Task: estimate the HISS result for C_O with an additional H near the a-SiO2/a-InGaZnO4 interface, model 2 (distance from interface 1 into the amorphous InGaZnO4: 1.9 Å) (remark: one site in one model; shallow levels aren't counted; the passivant doesn't stay bonded at the defect; includes a wider rearrangement of the stack; its depth differs with its charge).
Answer: stable charge with the Fermi level at the VBM of amorphous InGaZnO4 7 e and stable charge with the Fermi level at the CBM of amorphous InGaZnO4 -1 e